| Compound | Space group | Case | Functional | Result |
|---|---|---|---|---|
| Hg2AuGaO4 | P2/m, No. 10 | - | DFT-r2SCAN | average volume per atom 15 A^3/atom |
| BaMnCuAs2 | P4/nmm, No. 129 | - | DFT-r2SCAN | maximum on-site magnetic moment 3.91 Bohr magnetons; magnetization 0.00 T; magnitude of the spin polarization at the Fermi level 0.0 %; energy change from FM to the most stable non-FM ordering -394 meV per magnetic atom |
| Na3LaO2(O2) | P63/mmc | - | DFT-r2SCAN | E_form -2.0 eV/atom |
| Mo2Al3 | P-3m1, No. 164 | - | DFT-r2SCAN | E_form 0.0 eV/atom |
| Cs2At5Cl | P21/m, No. 11 | - | r2SCAN+rVV10 | mass density 6.07 g cm⁻³; energy relative to competing phases 18 meV atom⁻¹ |
| FeCrS3 | Pnma, No. 62 | - | r2SCAN+rVV10 | maximum on-site magnetic moment 3.33 Bohr magnetons; magnetization 0.00 T; energy change from FM to the most stable non-FM ordering -243 meV per magnetic atom |
| Y3Th3O4Te10 | Amm2, No. 38 | spin-unpolarized | r2SCAN+rVV10 | E_form -2.1 eV/atom |
| CrSi2O5 | C2/m, No. 12 | - | r2SCAN+U | maximum on-site magnetic moment 2.91 Bohr magnetons; magnetization 0.00 T; energy change from FM to the most stable non-FM ordering -160 meV per magnetic atom |
| Ti5W4Os3Cu6 | P4mm, No. 99 | - | DFT-PBE | average volume per atom 14 A^3/atom |
| K2CoTe2 | Ibam, No. 72 | double counting: following, kelvin: 600 | PBEsol+DMFT at 600 K | relative spectral weight of the magnetic ions at the poorer edge of that gap 58 % |
| KWF4 | Immm, No. 71 | - | DFT-r2SCAN | mass density 5.10 g cm⁻³; crystal binding energy relative to isolated atoms 4.70 eV/atom |
| CuAlSnS4 | Cmcm, No. 63 | - | DFT-HSE06 | computed electronic band gap 0.2 eV |